First-principles data

Q: What does r2SCAN meta-GGA give for Ca3Cu2Al7 (R-3m)?
A: The compression modulus is 72 GPa.

Q: What does r2SCAN meta-GGA give for m-lanthanum orthoniobate?
A: The compression modulus is 103 GPa.
Experimentally, it has a bulk modulus of 111 GPa.